{"formula": "tetragonal yttrium niobate", "xc": "r2SCAN+D3(BJ)", "formation energy per atom [eV atom⁻¹]": -3.49}
{"formula": "WNi14Ga", "sg": "P4/mmm", "case": "neutral Ni vacancy (site 3 of 5), 32-atom cell", "xc": "PBEsol", "average DOS within approximately ±0.4 eV of the Fermi level [states/eV per atom]": 1.341, "DOS spin polarization near E_F [%]": -33.81, "total magnetization of the cell [μB]": 8.249, "highest spin magnetic moment among all atomic sites [μB]": 0.745}
{"formula": "tetragonal Cu5 Mg1 O8", "sg": "I-4m2, #119", "case": "substitutional Au on the Cu site (4-fold site), substitution level 1/10", "xc": "r2SCAN", "remark": "not the ground state; doubtful: the cells may be in different spin or electronic states, so their differences needn't come from the stated change", "average DOS within approximately ±0.4 eV of the Fermi level [states/eV per atom]": 0.338, "DOS spin polarization near E_F [%]": 47.68, "total magnetization of the cell [μB]": 13.9}
{"formula": "trigonal Hf1 N1 Zr1", "sg": "P3m1, #156", "case": "substitutional O on the N site, substitution level 1/9", "xc": "r2SCAN", "lattice parameter a [angstrom]": 3.255, "c [angstrom]": 5.206, "doped-site bond distance d_avg, averaged over the 6 nearest neighbours [angstrom]": 2.305, "atomic volume change ΔΩ/Ω_0 [%]": -0.247}
{"formula": "triclinic Ir3 Sc5", "sg": "P-1, #2", "case": "neutral interstitial H, 32-atom supercell", "xc": "r2SCAN", "average DOS within approximately ±0.4 eV of the Fermi level [states/eV per atom]": 0.655}
{"formula": "orthorhombic Br3 Cd1 Tl1", "sg": "Pnma, #62", "xc": "PBEsol", "calculated VBM–CBM gap [eV]": 2.59}
{"formula": "CuMnFe4O8", "sg": "F-43m", "case": "neutral Li interstitial, 28-atom cell", "xc": "r2SCAN+rVV10", "average DOS within approximately ±0.4 eV of the Fermi level [states/eV per atom]": 0.408, "DOS spin polarization near E_F [%]": 37.90, "total magnetization of the cell [μB]": 48.55, "highest spin magnetic moment among all atomic sites [μB]": 4.101}
{"formula": "cubic Cs2 F6 Ru1 Tl1", "sg": "Fm-3m, #225", "xc": "mBEEF", "magnetic moment [μB/atom]": 0.10}
{"formula": "rhombohedral As1 Ge3 La8 Te4", "sg": "R-3m, #166", "case": "neutral Ge vacancy, 32-atom supercell", "xc": "HSE06", "average DOS within approximately ±0.4 eV of the Fermi level [states/eV per atom]": 0.306}
{"formula": "tetragonal Cu1 In3 Pd12", "sg": "P4/mmm, #123", "case": "substitutional Hg on the In site (site 1 of 2), substitution level 1/6", "xc": "LDA", "remark": "doubtful: it includes the strain energy of another functional's geometry", "energy of substitution [eV]": 1.29}
{"formula": "rhombohedral dibarium nitride (Ba2N)", "sg": "R-3m, #166", "xc": "HSE06", "remark": "doubtful: it includes the strain energy of another functional's geometry", "formation energy per atom [eV atom⁻¹]": -0.46}
{"formula": "Rb2SrSe2O8", "sg": "R-3m", "xc": "r2SCAN", "formation energy per atom [eV atom⁻¹]": -1.72}